The reaction O-H* + MoOCl4 → O-MoOCl3* + HCl at a full inhibitor layer of butylphosphonic acid (bound by BuPO3H2 + OH* → PC4H10O3* + H2O; 3.4 per nm²), less one molecule per cell, on amorphous SiO2 with 4.1 OH per nm² (1.45 nm² cell, gas at 10 Pa) was studied in transition-state theory on rev-vdW-DF2//r²SCAN+rVV10 (remark: not checked against measurements; one patch of a glass that a learned potential made; the slab has a lower form; with estimated vibrations), where its log10 of the first-order rate constant for reaction of the adsorbed species, in s⁻¹, at 400 °C equals -3.5.